Computed values

formula & space group & case & theory & remark & energy of substitution [eV] \\
\hline
Ba$_6$IrPt$_2$ & R-3 & point defect La$_{Ba}$, 1 in every 24 substituted & PET-OMat-S (machine-learned potential) & - & -0.63 \\
Hf5Si3 & P63/mcm & Fe substituting for Si, 1 in 12 & DFT (r2SCAN) & doubtful & 2.44 \\
Au$_2$Zn$_2$In & I4/mmm & point defect Ge$_{In}$, 1 in every 5 substituted & PET-OMAD-S (machine-learned potential) & - & 0.58 \\
Sc$_8$Se$_3$S$_4$ & C2/m & point defect P$_{S}$ (site 3 of 3), 1 in every 8 substituted & hybrid DFT (HSE06) & - & 0.34 \\
Zr$_3$NbN$_4$ & R-3m & point defect Ta$_{Nb}$, 1 in every 4 substituted & SG4 & - & 0.14 \\
Ba$_2$Sc$_2$O$_5$ & Cm & point defect N$_{O}$ (4-fold site), 1 in every 20 substituted & DFT (PBEsol) & - & 5.41 \\
Sc$_6$SbAs$_3$S$_2$ & P-1 & point defect Ga$_{Sc}$ (next to 3 As, 2 S and 1 Sb), 1 in every 18 substituted & DFT (PBEsol) & - & 3.02 \\
Ti$_2$NbMo$_3$N$_6$ & R3 & point defect Zr$_{Ti}$ (site 1 of 2), 1 in every 8 substituted & hybrid DFT (HSE06) & - & 0.71 \\
thallium pentaphosphide (TlP$_5$) & Pmc2$_1$ & point defect S$_{P}$ (site 4 of 8), 1 in every 20 substituted & DFT (PBEsol) & - & 0.14 \\
Mo$_3$S$_5$Se & P3m1 & point defect Ta$_{Mo}$ (site 2 of 3), 1 in every 12 substituted & r2SCAN+rVV10 & - & -0.73 \\
AgHS & C2/m & point defect F$_{S}$, 1 in every 16 substituted & DFT (r2SCAN) & - & -0.62 \\
rock-salt cadmium(II) selenide & - & point defect W$_{Cd}$, 1 in every 16 substituted & DFT (r2SCAN) & doubtful: a missing or small moment may come from starting with too little spin, or none & 3.25 \\
hexagonal GaTe & P63/mmc & Au substituting for Te, 1 in 16 & rVV10 & - & 1.35 \\
anticotunnite dimagnesium silicide & - & point defect As$_{Si}$, 1 in every 16 substituted & DFT (r2SCAN) & - & -1.52 \\
Cs2Li2HfSe4 & C222 & Rb substituting for Cs, 1 in 8 & hybrid DFT (HSE06) & doubtful: it includes the strain energy of another functional's geometry & 0.15 \\
strontium molybdate(VI) (SrMoO$_4$) & P2$_1$/c & substitutional vanadium on the Mo site, 1 in every 4 substituted & DFT (PBEsol) & - & 1.06 \\